Relaxed structures from a DFT study of a Si vacancy near the interface of SiO2 on 4H-SiC(1-100)

They can include metastable forms and reference structures, such as a clean host or a free molecule. Learned potentials proposed many of the starting structures, and made any amorphous part.

A periodic cell (C80H4O69Si111, charge +2), relaxed in r2SCAN:
264
Lattice="12.3112 0 0 0 10.0772 0 -0.1149 0.7693 25.09" pbc="T T T"
Si 7.602 5.176 0.18
Si 4.511 5.299 0.162
C 7.739 7.087 0.216
C 1.478 7.208 0.239
C 4.591 7.206 0.154
H 3.068 10.057 0.196
Si 10.72 5.154 0.348
Si 1.451 5.319 0.292
C 10.721 7.047 0.376
Si 12.254 2.669 1.135
Si 2.96 2.836 1.122
C 9.122 4.549 1.148
C 6.054 4.591 1.063
Si 3.052 7.785 1.121
Si 6.136 7.773 1.068
C 12.279 4.554 1.169
C 3.008 4.706 1.18
Si 9.194 7.763 1.207
Si 12.266 7.775 1.178
C 3.044 9.666 1.224
C 6.128 9.673 1.218
C 9.164 9.661 1.198
C 12.213 9.655 1.185
Si 6.039 2.74 1.251
Si 9.144 2.712 1.271
Si 1.475 0.209 2.026
C 1.492 2.106 2.014
Si 4.567 0.247 2.093
Si 7.645 0.184 2.112
Si 10.708 0.191 2.096
C 10.718 2.088 2.079
C 7.57 2.082 2.163
C 4.483 2.223 2.257
Si 6.078 5.158 2.874
Si 9.167 5.203 2.923
Si 12.261 5.223 2.938
Si 2.997 5.262 2.927
C 3.07 7.15 2.926
C 6.133 7.078 2.877
C 12.288 7.12 2.943
C 9.203 7.103 2.961
C 4.17 2.885 3.589
Si 1.489 2.746 3.769
Si 10.757 2.711 3.832
C 4.52 4.365 3.782
C 1.492 4.617 3.835
C 7.611 4.563 3.834
C 10.719 4.594 3.821
Si 4.619 7.741 3.797
Si 7.665 7.701 3.829
Si 10.753 7.732 3.846
Si 1.517 7.763 3.83
C 1.524 9.662 3.812
C 4.635 9.672 3.841
Si 7.686 2.685 3.914
C 7.693 9.616 3.866
C 10.751 9.622 3.854
C 3.21 2.202 4.545
Si -0.012 0.183 4.725
Si 3.082 0.227 4.667
C 0.002 2.084 4.707
C 9.233 2.062 4.75
Si 9.24 0.165 4.759
Si 6.179 10.176 4.75
Si 1.502 5.239 5.619
Si 4.573 5.159 5.571
Si 7.679 5.22 5.603
Si 10.748 5.227 5.605
C 1.521 7.129 5.602
C 4.614 7.078 5.553
C 7.687 7.104 5.6
C 10.761 7.114 5.613
Si 3.092 2.741 6.42
C 6.133 4.556 6.432
C 3.071 9.654 6.446
Si -0.004 2.712 6.486
Si 6.211 2.686 6.485
Si 9.26 2.703 6.52
C -0.031 4.598 6.497
C 3.053 4.605 6.493
C 9.22 4.587 6.489
Si -0.019 7.744 6.512
Si 3.071 7.739 6.47
Si 6.15 7.705 6.477
Si 9.232 7.732 6.509
C -0.009 9.632 6.493
C 6.159 9.621 6.501
C 9.24 9.619 6.515
C 1.553 2.082 7.306
C 4.636 2.066 7.255
C 7.715 2.057 7.363
C 10.792 2.083 7.402
Si 4.603 10.249 7.356
Si 7.713 10.24 7.401
Si 1.531 10.263 7.368
Si 10.781 10.26 7.412
Si 6.136 5.206 8.241
C 6.161 7.101 8.237
Si -0.034 5.227 8.291
Si 3.066 5.23 8.287
Si 9.23 5.223 8.278
C -0.021 7.118 8.287
C 3.079 7.125 8.255
C 9.231 7.113 8.274
Si 1.523 2.699 9.11
Si 4.626 2.704 9.067
Si 7.691 2.703 9.146
C 1.509 4.588 9.143
C 7.672 4.586 9.093
Si 4.637 7.726 9.144
C 1.525 9.632 9.143
C 4.617 9.613 9.111
Si 10.783 2.711 9.199
C 4.622 4.588 9.151
C 10.747 4.601 9.214
Si 1.53 7.745 9.156
Si 7.697 7.735 9.165
Si 10.751 7.744 9.2
C 7.703 9.62 9.154
C 10.779 9.633 9.18
C 3.087 2.043 9.887
C 6.131 2.064 9.947
C 9.225 2.072 10.024
Si 3.081 10.222 10.01
Si 6.149 10.256 10.002
C 0.021 2.095 10.093
Si 0.002 10.268 10.09
Si 9.242 10.265 10.063
Si 1.501 5.232 10.924
Si 7.663 5.23 10.855
C 1.538 7.124 10.925
C 4.682 7.108 10.92
C 7.698 7.125 10.938
Si 4.665 5.215 10.987
Si 10.739 5.255 11.033
C 10.73 7.146 10.999
Si 3.063 2.696 11.604
Si 6.084 2.671 11.717
C 3.054 4.584 11.738
Si 9.233 2.681 11.807
C 9.139 4.556 11.776
Si 3.128 7.694 11.776
Si -0.009 7.761 11.817
Si 6.19 7.796 11.836
C 3.094 9.565 11.786
C 6.156 9.669 11.76
C 9.241 9.688 11.843
Si 0.013 2.753 11.927
C 6.222 4.543 11.851
C -0.024 4.647 11.929
Si 9.193 7.811 11.89
C 0.002 9.623 11.879
C 1.637 2.042 12.637
C 4.535 2.082 12.584
C 7.623 2.11 12.628
C 10.763 2.083 12.712
Si 1.589 10.214 12.693
Si 4.61 10.27 12.657
Si 7.666 10.321 12.681
Si 10.784 10.286 12.802
O 8.708 4.941 13.143
O 3.304 6.92 13.224
O -0.048 7.101 13.313
Si 7.166 4.445 13.533
Si 3.01 5.329 13.457
O 6.393 7.486 13.457
O 8.981 7.554 13.514
Si 0.098 5.504 13.63
H 10.703 2.478 13.737
O 2.145 2.522 13.931
O 7.316 2.828 13.877
Si 3.788 2.767 14.129
H 4.642 9.81 14.058
O 1.583 5.239 14.194
O 1.742 9.7 14.214
O 7.618 9.711 14.19
O 4.031 4.394 14.314
Si 7.662 8.081 14.348
O 10.836 9.819 14.364
O 11.39 5.085 14.802
O 6.654 5.124 14.864
O 4.217 2.066 15.488
O 2.799 7.728 15.743
Si 1.768 8.988 15.67
O 7.647 7.804 15.936
Si 11.192 9.404 15.902
O 0.24 8.512 15.957
Si 11.341 4.683 16.375
Si 6.117 5.157 16.393
O 11.022 3.097 16.456
O 5.079 6.401 16.46
O 9.95 8.672 16.597
O 2.288 10.097 16.743
O 11.52 0.613 16.802
Si 3.99 7.517 16.841
Si 4.209 2.829 16.923
O 5.5 3.774 16.957
O 2.964 3.85 17.084
O 0.463 4.931 17.128
O 10.135 5.461 17.098
O 4.626 9.016 17.105
Si 8.503 8.352 17.245
O 7.435 5.266 17.269
Si 11.699 2.033 17.473
O 0.938 2.422 17.72
Si 3.59 10.145 17.724
Si 1.542 3.924 17.829
O 4.181 1.564 17.939
Si 8.807 5.541 18.021
O 7.767 9.644 17.953
O 3.251 7.093 18.228
O 8.675 7.15 18.355
O 11.027 2.141 18.934
O 8.898 4.382 19.173
O 3.172 9.592 19.193
O 1.814 4.336 19.37
Si 8.006 10.218 19.485
Si 3.315 8.015 19.561
O 9.577 9.797 19.617
O 7.884 1.799 19.781
O 4.786 7.777 20.183
Si 8.559 3.255 20.319
O 11.663 8.15 20.365
Si 11.273 2.16 20.533
O 2.062 7.614 20.479
O 6.999 9.33 20.462
Si 10.653 9.382 20.74
Si 1.199 4.331 20.858
O 0.2 3.073 21.021
O 9.9 2.792 21.112
O 0.384 5.727 21.072
Si 0.59 7.336 21.066
Si 6.096 8.091 21.062
O 11.523 10.719 21.059
O 6.918 6.698 21.261
O 7.778 4.186 21.45
O 2.432 4.132 21.945
O 9.65 9.003 21.953
Si 7.782 5.654 22.159
O 9.217 6.44 22.389
O 5.5 8.399 22.541
O 0.597 7.881 22.587
Si 9.352 7.917 23.07
O 2.912 8.979 23.119
Si 2.737 4.509 23.475
Si 1.377 8.805 23.625
Si 4.452 8.952 23.602
O 7.279 5.475 23.72
O 0.728 10.315 23.678
O 4.081 5.427 23.758
O 4.898 10.524 23.794
O 7.564 0.948 23.908
O 10.435 0.905 23.907
O 1.447 5.411 23.909
O 7.985 8.284 23.932
H 10.65 5.489 24.034
O 10.632 8.149 24.057
Si 11.941 1.051 24.546
Si 6.098 1.139 24.613
Si 9.01 1.22 24.618
O 2.872 3.273 24.593
O 12.183 2.672 24.756
O 5.806 2.727 24.903
O 8.984 2.839 24.871

A periodic cell (C80H4O69Si111, charge +2), relaxed in r2SCAN:
264
Lattice="12.3112 0 0 0 10.0772 0 -0.1149 0.7693 25.09" pbc="T T T"
Si 7.661 5.195 0.165
Si 4.561 5.301 0.164
C 7.783 7.1 0.206
C 1.528 7.202 0.248
C 4.631 7.209 0.154
H 3.071 10.05 0.193
Si 10.792 5.16 0.339
Si 1.514 5.309 0.318
C 10.771 7.053 0.371
C 6.113 4.605 1.053
C 9.188 4.566 1.121
Si 3.095 7.778 1.134
Si 6.177 7.793 1.052
Si 0.032 2.667 1.184
Si 6.17 2.743 1.154
Si 9.238 2.725 1.207
Si 3.085 2.843 1.204
C 0.029 4.546 1.188
C 3.07 4.705 1.196
Si 0 7.769 1.182
Si 9.24 7.778 1.193
C 3.091 9.677 1.227
C 6.177 9.684 1.189
C 9.218 9.674 1.172
C 12.265 9.65 1.203
Si 1.522 0.2 2.047
Si 7.697 0.206 2.08
Si 10.746 0.196 2.092
Si 4.633 0.253 2.081
C 1.598 2.092 2.105
C 7.682 2.108 2.052
C 10.781 2.093 2.074
C 4.645 2.228 2.26
Si 6.167 5.23 2.85
Si 9.213 5.24 2.903
C -0.01 7.1 2.948
C 3.078 7.112 2.935
C 6.141 7.131 2.865
C 9.214 7.132 2.948
Si -0.006 5.195 2.951
Si 3.09 5.203 2.952
C 4.972 2.888 3.583
Si 10.74 2.716 3.828
Si 7.683 2.752 3.786
C 4.654 4.381 3.783
C 7.673 4.621 3.792
C 10.747 4.599 3.819
Si 1.521 7.721 3.835
Si 4.598 7.749 3.796
Si 10.752 7.738 3.842
Si 7.669 7.756 3.817
C 1.486 9.636 3.827
C 4.561 9.675 3.831
C 7.652 9.656 3.84
Si 1.491 2.691 3.879
C 1.556 4.57 3.869
C 10.73 9.628 3.851
C 5.953 2.206 4.535
Si 6.094 0.236 4.673
Si 9.194 0.187 4.736
Si 12.255 0.173 4.739
C 9.181 2.088 4.711
C 12.266 2.071 4.736
Si 3.002 10.187 4.728
Si 1.492 5.226 5.629
Si 4.608 5.169 5.569
Si 7.669 5.245 5.586
Si 10.733 5.233 5.602
C 1.499 7.114 5.612
C 4.589 7.087 5.552
C 7.665 7.132 5.583
C 10.739 7.12 5.609
Si 6.082 2.746 6.406
C 6.11 9.662 6.445
Si 2.971 2.701 6.509
Si 9.186 2.717 6.49
Si 12.235 2.711 6.506
C 3.045 4.57 6.462
C 6.126 4.607 6.46
C 9.199 4.603 6.478
C 12.259 4.595 6.501
Si 3.047 7.712 6.482
Si 6.126 7.749 6.459
Si 12.263 7.738 6.517
Si 9.202 7.751 6.497
C 3.024 9.629 6.49
C 9.197 9.639 6.498
C 12.261 9.624 6.503
C 4.548 2.073 7.259
C 7.615 2.088 7.298
C 1.455 2.064 7.362
C 10.716 2.089 7.397
Si 1.472 10.246 7.399
Si 4.578 10.255 7.352
Si 7.652 10.27 7.362
Si 10.728 10.266 7.408
Si 6.113 5.238 8.235
C 6.13 7.131 8.226
Si 3.042 5.214 8.291
Si 9.197 5.235 8.269
Si 12.244 5.227 8.295
C 3.047 7.11 8.26
C 9.198 7.127 8.264
C 12.258 7.117 8.291
Si 4.565 2.711 9.068
Si 7.632 2.714 9.101
C 1.476 4.586 9.146
C 4.595 4.595 9.149
C 7.64 4.601 9.086
Si 4.61 7.733 9.141
C 4.577 9.619 9.108
C 7.661 9.641 9.129
Si 1.464 2.7 9.151
Si 10.726 2.717 9.195
C 10.712 4.607 9.212
Si 1.495 7.738 9.165
Si 10.715 7.75 9.196
Si 7.662 7.756 9.151
C 1.483 9.624 9.161
C 10.739 9.639 9.177
C 3.035 2.048 9.903
C 6.081 2.071 9.929
C 9.164 2.082 10.003
Si 3.044 10.226 10.015
Si 6.111 10.264 9.991
Si 9.196 10.276 10.05
C -0.039 2.097 10.11
Si -0.044 10.269 10.1
Si 7.632 5.239 10.844
Si 1.469 5.236 10.932
C 1.504 7.125 10.933
C 4.65 7.114 10.917
C 7.665 7.137 10.926
Si 4.633 5.221 10.984
Si 10.705 5.26 11.031
C 10.697 7.152 10.995
Si 3.023 2.7 11.617
Si 6.044 2.679 11.704
C 3.022 4.588 11.741
Si 9.187 2.686 11.789
C 6.19 4.55 11.843
C 9.104 4.562 11.769
Si 3.099 7.699 11.777
Si -0.046 7.765 11.821
Si 6.16 7.804 11.83
C 3.061 9.569 11.788
C 6.121 9.677 11.751
C 9.204 9.696 11.833
Si -0.033 2.756 11.942
C 12.252 4.65 11.935
Si 9.158 7.819 11.879
C -0.035 9.627 11.887
C 4.5 2.089 12.584
C 7.582 2.115 12.615
C 1.597 2.046 12.65
C 10.71 2.088 12.711
Si 1.556 10.217 12.701
Si 4.578 10.276 12.654
Si 7.63 10.327 12.672
Si 10.744 10.291 12.805
O 8.679 4.942 13.137
O 3.282 6.926 13.224
O 12.225 7.105 13.317
Si 7.136 4.449 13.522
Si 2.986 5.336 13.459
O 6.366 7.496 13.452
O 8.953 7.561 13.504
Si 0.069 5.509 13.637
H 10.631 2.485 13.735
O 2.113 2.526 13.942
O 7.279 2.832 13.865
Si 3.758 2.772 14.133
H 4.617 9.814 14.055
O 1.558 5.25 14.193
O 1.728 9.696 14.219
O 7.588 9.718 14.182
O 4.002 4.399 14.318
Si 7.636 8.088 14.342
O 10.812 9.825 14.369
O 11.382 5.09 14.825
O 6.623 5.13 14.851
O 4.196 2.069 15.489
O 2.793 7.72 15.749
Si 1.762 8.982 15.674
O 7.634 7.81 15.93
Si 11.182 9.402 15.903
O 0.231 8.51 15.955
Si 11.354 4.682 16.397
Si 6.119 5.149 16.389
O 11.035 3.095 16.468
O 5.082 6.393 16.477
O 9.946 8.659 16.597
O 2.285 10.086 16.75
O 11.513 0.608 16.808
Si 3.988 7.509 16.844
Si 4.213 2.825 16.928
O 5.508 3.763 16.952
O 2.977 3.853 17.109
O 10.158 5.463 17.13
O 4.626 9.008 17.101
O 0.477 4.923 17.153
O 7.459 5.242 17.235
Si 8.496 8.345 17.241
Si 11.713 2.026 17.478
O 0.954 2.41 17.72
Si 3.592 10.136 17.725
O 4.187 1.555 17.937
Si 1.554 3.912 17.854
Si 8.81 5.53 18.022
O 7.775 9.64 17.956
O 3.254 7.088 18.233
O 8.655 7.138 18.349
O 11.052 2.143 18.944
O 8.894 4.37 19.174
O 3.185 9.585 19.197
O 1.83 4.305 19.401
Si 8.031 10.204 19.488
Si 3.334 8.008 19.566
O 9.604 9.777 19.608
O 7.908 1.783 19.788
O 4.814 7.771 20.171
Si 8.579 3.241 20.324
O 11.691 8.126 20.38
Si 11.297 2.149 20.543
O 2.092 7.604 20.495
O 7.027 9.317 20.468
Si 10.682 9.366 20.734
Si 1.231 4.305 20.898
O 11.552 10.702 21.05
O 9.92 2.779 21.117
O 0.218 3.056 21.055
O 0.428 5.709 21.109
Si 0.621 7.32 21.086
Si 6.126 8.071 21.054
O 6.954 6.68 21.24
O 7.807 4.172 21.46
O 9.675 9.004 21.949
O 2.458 4.086 21.991
Si 7.817 5.648 22.151
O 9.25 6.437 22.386
O 5.532 8.354 22.538
O 0.63 7.877 22.602
Si 9.383 7.917 23.065
O 2.957 8.965 23.112
Si 2.782 4.474 23.52
Si 1.426 8.795 23.633
Si 4.496 8.937 23.594
O 7.313 5.48 23.713
O 0.801 10.313 23.696
O 4.124 5.409 23.77
O 4.964 10.508 23.758
O 10.526 0.908 23.901
O 7.637 0.96 23.889
O 1.497 5.39 23.94
O 8.012 8.291 23.917
H 10.751 5.501 24.025
O 10.661 8.155 24.052
Si 6.158 1.134 24.574
Si 12.019 1.05 24.565
Si 9.09 1.235 24.59
O 2.943 3.262 24.667
O -0.011 2.663 24.809
O 5.87 2.735 24.818
O 9.111 2.859 24.802

A periodic cell (C80H4O69Si111), relaxed in r2SCAN:
264
Lattice="12.3112 0 0 0 10.0772 0 -0.1149 0.7693 25.09" pbc="T T T"
Si 4.531 5.294 0.149
C 4.611 7.209 0.141
Si 7.635 5.184 0.169
C 7.771 7.087 0.189
C 1.491 7.204 0.225
H 3.048 10.041 0.176
Si 10.753 5.152 0.341
Si 1.475 5.316 0.285
C 10.748 7.045 0.365
C 6.088 4.601 1.024
Si 6.169 7.791 1.038
Si 6.11 2.72 1.111
Si 3.014 2.801 1.077
C 9.158 4.55 1.12
C 3.028 4.696 1.147
Si 3.061 7.775 1.116
Si 9.188 2.704 1.222
Si 12.297 2.66 1.154
C -0.005 4.547 1.161
Si 9.221 7.77 1.193
Si 12.286 7.773 1.178
C 3.049 9.64 1.2
C 12.239 9.649 1.192
C 6.171 9.674 1.156
C 9.198 9.663 1.181
C 4.543 2.086 1.788
Si 1.506 0.202 2.039
Si 4.593 0.24 2.029
C 1.535 2.096 2.018
Si 7.665 0.199 2.09
Si 10.729 0.194 2.097
C 7.633 2.097 2.062
C 10.747 2.09 2.07
Si 6.131 5.213 2.835
C 6.162 7.133 2.84
Si 3.031 5.241 2.906
Si 9.189 5.215 2.908
Si 12.287 5.206 2.937
C 3.055 7.149 2.904
C 9.217 7.11 2.943
C 12.291 7.105 2.936
Si 1.55 2.722 3.791
Si 7.633 2.72 3.813
Si 10.749 2.711 3.826
C 1.517 4.601 3.83
C 7.648 4.601 3.792
C 10.735 4.594 3.812
C 4.591 4.772 3.761
Si 1.517 7.745 3.82
Si 4.611 7.75 3.77
Si 7.673 7.735 3.807
Si 10.754 7.734 3.835
C 1.507 9.629 3.817
C 7.675 9.619 3.844
C 4.603 9.656 3.806
C 10.743 9.624 3.855
Si -0.019 0.181 4.723
Si 3.056 0.179 4.715
Si 6.131 0.18 4.728
Si 9.205 0.181 4.736
C -0.018 2.078 4.712
C 9.211 2.079 4.721
C 2.904 2.014 4.812
C 6.279 2.009 4.818
Si 1.513 5.219 5.611
Si 4.593 5.188 5.583
Si 7.66 5.22 5.582
Si 10.741 5.221 5.596
C 1.517 7.113 5.605
C 4.604 7.113 5.562
C 7.672 7.112 5.587
C 10.751 7.113 5.609
Si -0.024 2.701 6.49
Si 3.059 2.702 6.495
Si 6.124 2.699 6.491
Si 9.209 2.7 6.5
C 3.057 4.588 6.499
C 6.125 4.583 6.471
C 9.206 4.59 6.482
C 12.275 4.59 6.497
Si -0.026 7.737 6.504
Si 3.063 7.725 6.487
Si 6.139 7.727 6.48
Si 9.211 7.738 6.492
C -0.024 9.625 6.5
C 3.056 9.608 6.493
C 6.13 9.608 6.497
C 9.215 9.627 6.507
C 1.495 2.071 7.386
C 4.593 2.063 7.356
C 7.678 2.071 7.389
C 10.756 2.083 7.402
Si 4.593 10.243 7.369
Si 1.513 10.252 7.383
Si 7.673 10.254 7.383
Si 10.755 10.26 7.4
Si 6.124 5.215 8.245
Si 3.059 5.214 8.291
Si 9.21 5.222 8.267
Si 12.267 5.219 8.285
C -0.034 7.112 8.291
C 3.066 7.105 8.277
C 6.147 7.104 8.253
C 9.213 7.115 8.272
Si 4.597 2.693 9.105
Si 7.67 2.701 9.15
C 7.659 4.588 9.109
C 4.599 9.606 9.138
Si 1.489 2.691 9.151
Si 10.755 2.707 9.197
C 1.493 4.581 9.158
C 4.611 4.583 9.18
C 10.73 4.599 9.215
Si 1.517 7.735 9.161
Si 4.625 7.723 9.153
Si 7.678 7.74 9.161
Si 10.734 7.742 9.189
C 1.505 9.621 9.165
C 7.683 9.624 9.157
C 10.759 9.632 9.182
C 3.054 2.038 9.934
C 6.114 2.062 9.982
C 9.205 2.072 10.042
Si 3.063 10.218 10.023
Si 6.132 10.254 10.011
C -0.015 2.091 10.126
Si -0.021 10.264 10.094
Si 9.22 10.266 10.059
Si 1.487 5.229 10.927
Si 7.65 5.228 10.858
C 1.522 7.119 10.94
C 4.667 7.105 10.941
C 7.684 7.126 10.947
Si 4.65 5.212 10.995
Si 10.721 5.252 11.025
C 10.715 7.145 11.001
Si 3.038 2.692 11.63
Si 6.071 2.668 11.734
Si 9.215 2.679 11.814
C 3.035 4.58 11.758
C 9.125 4.555 11.787
Si 3.112 7.69 11.788
Si -0.027 7.759 11.818
Si 6.176 7.793 11.844
C 3.075 9.561 11.809
C 6.141 9.667 11.779
C 9.224 9.687 11.85
Si -0.014 2.748 11.944
C 6.21 4.542 11.873
C -0.043 4.644 11.934
Si 9.179 7.81 11.887
C -0.018 9.621 11.891
C 4.518 2.081 12.609
C 7.608 2.109 12.649
C 1.613 2.043 12.665
C 10.738 2.081 12.737
Si 1.568 10.216 12.7
Si 4.593 10.267 12.669
Si 7.652 10.32 12.689
Si 10.764 10.285 12.802
O 8.701 4.939 13.159
O 3.28 6.918 13.244
O 12.244 7.101 13.321
Si 7.159 4.443 13.539
Si 2.988 5.327 13.465
O 6.385 7.483 13.473
O 8.977 7.553 13.52
Si 0.08 5.502 13.618
H 10.67 2.467 13.764
O 7.313 2.83 13.903
O 2.124 2.513 13.967
Si 3.768 2.766 14.141
H 4.626 9.809 14.073
O 1.559 5.237 14.206
O 1.714 9.713 14.232
O 7.613 9.709 14.204
O 4.006 4.395 14.337
Si 7.657 8.079 14.349
O 10.821 9.816 14.373
O 11.364 5.081 14.788
O 6.66 5.117 14.885
O 4.207 2.07 15.505
O 2.788 7.743 15.749
Si 1.752 8.998 15.677
O 7.648 7.802 15.943
Si 11.183 9.406 15.903
O 0.23 8.514 15.976
O 10.997 3.097 16.45
Si 11.31 4.684 16.355
Si 6.102 5.167 16.399
O 5.07 6.418 16.45
O 9.95 8.671 16.61
O 11.508 0.617 16.805
Si 3.985 7.535 16.835
O 2.27 10.102 16.759
Si 4.187 2.844 16.929
O 5.475 3.791 16.975
O 2.941 3.867 17.073
O 0.429 4.94 17.112
O 10.098 5.461 17.068
O 4.617 9.037 17.1
Si 8.501 8.351 17.249
O 7.396 5.284 17.31
Si 11.685 2.041 17.466
O 0.924 2.436 17.699
Si 3.577 10.157 17.731
Si 1.516 3.942 17.812
O 4.153 1.583 17.953
Si 8.793 5.542 18.024
O 7.769 9.643 17.959
O 3.255 7.105 18.222
O 8.679 7.151 18.361
O 11.024 2.16 18.929
O 8.912 4.371 19.157
O 3.176 9.596 19.2
O 1.788 4.365 19.344
Si 8.02 10.218 19.492
Si 3.337 8.017 19.563
O 9.596 9.812 19.607
O 7.89 1.8 19.774
O 4.823 7.787 20.143
Si 8.564 3.256 20.317
O 11.703 8.181 20.318
Si 11.282 2.175 20.53
O 2.094 7.598 20.48
O 7.02 9.331 20.47
Si 10.681 9.393 20.727
Si 1.192 4.37 20.845
O 11.548 0.657 21.036
O 0.2 3.103 21.002
O 0.363 5.758 21.043
O 9.904 2.792 21.108
Si 0.606 7.362 21.058
Si 6.117 8.082 21.062
O 6.941 6.691 21.228
O 7.783 4.191 21.427
O 2.435 4.194 21.9
O 9.69 8.99 21.93
Si 7.811 5.661 22.146
O 9.253 6.439 22.33
O 5.497 8.36 22.525
O 0.607 7.934 22.558
Si 9.388 7.904 23.054
O 2.938 8.981 23.103
Si 2.725 4.548 23.451
Si 1.405 8.814 23.633
Si 4.476 8.95 23.604
O 4.091 5.435 23.729
O 7.325 5.485 23.697
O 0.776 10.329 23.681
O 4.968 10.516 23.734
O 7.656 0.889 23.853
O 10.497 0.872 23.886
O 1.447 5.478 23.863
O 8.011 8.253 23.888
H 10.692 5.505 24.021
O 10.661 8.136 24.038
Si 6.182 1.135 24.546
O 2.789 3.295 24.512
Si 11.984 1.05 24.562
Si 9.074 1.208 24.598
O 6.026 2.755 24.707
O -0.104 2.669 24.764
O 9.084 2.83 24.812
